| Crystal | Symmetry | System | Theory | CO adsorption energy using the regularized-restored SCAN (r²SCAN) functional [eV] |
|---|---|---|---|---|
| Pd7B4 | C2/c | (11-1) surface, slab: large | DFT-r2SCAN | -1.38 |